Calculated properties

| compound | symmetry | system | theory | remark | result |
|---|---|---|---|---|---|
| gaseous NH2 | - | name: amino radical | ωB97M-V without VV10//ωB97X-D3(BJ) | - | dipole moment μ 1.80 D |
| α-GeTe | R3m, rhombohedral | interstitial titanium atom (Tiᵢ) | r²SCAN+rVV10 | - | Bader charge of the Ti atom in charge state +4 1.44 e; Bader charge of the Ti atom in charge state +3 1.38 e |
| (111)-oriented TiN with O on every N site of the next growth layer and H attached to one of every three such O atoms | - | B atom (bonded to 3 Cl, and to O of the surface) of intact adsorbed BCl3, coverage 1.08 per nm² | RPBE ΔSCF on r²SCAN+rVV10 geometries | its lab check passed, but had no case like this; an idealized termination | B 1s binding energy (referenced to the Fermi level, calibrated to one measured line) 193.15 eV |
| initially bare Si0.5Ge0.5(100), with buckled dimers (p(2×2)), after adsorbing 0.8 HF per nm² | - | 1.23 nm² cell | r²SCAN+rVV10 | one random arrangement of the alloy; this method missed its lab check on level shifts | valence band maximum of the slab's upper half relative to vacuum -5.37 eV; vacuum-referenced CBM projected on the upper half of the slab -4.80 eV |
| zinc-blende InP | - | copper substituting for indium (Cu_In), charge -2, no free-carrier scattering, 1e20 defects/cm³ | HSE06 (partly with r²SCAN force constants) + T-matrix and Boltzmann transport | the same calculation in r2SCAN missed its lab check on dopants that give free carriers; the defect's scattering is probably a little low; the change in the bonds probably reaches beyond the atoms calculated | lattice thermal conductivity at 300 K with a boundary scattering length of 20 nm 4.41 W/(m K); lattice thermal conductivity at 300 K with a boundary scattering length of 100 nm 11.2 W/(m K); lattice thermal conductivity at 300 K with a boundary scattering length of 1000 nm 26.4 W/(m K) |
| hydroxylated monoclinic ZrO2(-111), with 4.5 bridging OH per nm² | - | reaction [C4H9O]* + Ru(tmm)(CO)3 → [C4H9O]Ru(tmm)(CO)2* + CO (Ru(tmm)(CO)3 = tricarbonyl(trimethylenemethane)ruthenium) at a full inhibitor layer of butanal (bound by butanal + H* → C4H9O*; 3.0 per nm²), less one molecule per cell,, 1.33 nm² cell | HSE06-D3(BJ)//r²SCAN+rVV10 | not checked against measurements; the separated products may be too high | ΔE_rxn (separated reactants → separated products) 1.18 eV |
| amorphous In-Ga-Zn oxide (In:Ga:Zn = 1:1:2) | - | Zn atom (bonded to 4 O; 3.23 Å from the defect) at an O vacancy (charge 0; the missing O was bonded to 1 In, 1 Ga and 1 Zn; nearest metals Ga at 1.4 Å, In at 1.8 Å, Zn at 2.4 Å, Zn at 3.2 Å and Zn at 3.3 Å) | r2SCAN | not checked against measurements; a learned potential made the glass; with the core hole its sign may differ | ΔE_B(Zn 1s, initial state) with respect to the pristine-film Zn average 0.15 eV; initial-state zinc 1s core-electron binding energy minus that of the same atom without the defect -0.07 eV |
| GaN(0001), with NH2 on three in four of the top Ga atoms and NH3 on the rest | - | band of the N-H stretch of hydrogen-bonded NH3 bonded to Ga (the 2nd highest in wavenumber of 3 such; 3 modes per cell), 1.0 nm² cell | r²SCAN+rVV10 | not checked against measurements; the slab has an unscreened polarization field | IR intensity per cell with the field normal to the surface 0.4 km/mol |